DFT results

Within PBEsol, a (100)-oriented surface of CoPtCu (No. 107) (6.7 Å film) is found to have a mean distance to the nearest neighbour of 2.423 Å, a distance between the film's outermost nuclei of 5.904 Å and a shortest distance between two atoms of 2.243 Å.

Within r²SCAN, Pd on the Pt site (PdPt) in PtIn$_6$ (No. 123) (1 in 4) is found to have a substitution energy of 0.25 eV.

An ultrathin sheet of zinc tetracyanoborate (No. 164) (2 layers) was studied in HSE06+D3, where its theoretical band gap equals 6.52 eV.

A sheet of Po3Bi2 (R-3m) (3 layers) was studied in PET-MAD-S 1.6+D3(BJ) (machine-learned potential), where its cleavage energy equals 0.54 J/m2.